Calculated properties

formula	space group	case	method	remark	nearest-neighbour distance d_NN of Ti (neighbour: O), charge +4 [angstrom]
ordered inverse spinel SnZn₂O₄	P4₁22, no. 91	Ti interstitial defect (Tiᵢ)	r²SCAN	the guest may have taken a host atom's site	1.89